formula; system; functional; remark; Zn 1s binding energy shift in the initial-state approximation, relative to the Zn mean in the pristine film [eV]; Zn 1s binding energy shift in the initial-state approximation, relative to the same atom without the defect [eV]
InGaZnO4 (amorphous); "Zn atom (bonded to 3 O; to 4 O without the defect; 2.61 Å from the defect) at an O vacancy holding one H (charge +1; as H on metal; the missing O was bonded to 2 In and 1 Zn; nearest metals In at 2.0 Å, In at 2.2 Å, Zn at 2.6 Å, Ga at 3.4 Å and Ga at 3.6 Å)"; r2SCAN meta-GGA; "not checked against measurements; a learned potential made the glass; includes a lasting rearrangement of the glass; without the cell's charged background, about 0.2 eV higher per unit of positive charge; with the core hole its sign may differ"; 0.49; 0.91